r2SCAN gives BaB2C2 (space group I4/mcm) (no spin) a formation energy per atom of -0.30 eV/atom.
r2SCAN gives Bi5ZnPr3 (space group P63/mcm) a formation energy per atom of -0.64 eV/atom.
r2SCAN+rVV10 gives AgNbI6 (space group P-31c) a formation energy per atom of -0.44 eV/atom.
r2SCAN+rVV10 predicts that Ir2Sr3O9 (space group R-3m) has a formation energy per atom of -1.94 eV/atom.
r2SCAN gives Ag2Li2SiSe4 (space group Ccce) a formation energy per atom of -0.68 eV/atom.
r2SCAN gives Zr3GeO8 (space group I-42m) a formation energy per atom of -3.27 eV/atom.
r2SCAN predicts that CsSbS2 (space group C2/c) has a formation energy per atom of -0.87 eV/atom.
PBE predicts that BeSiP2 (space group I-42d) has a formation energy per atom of -0.40 eV/atom.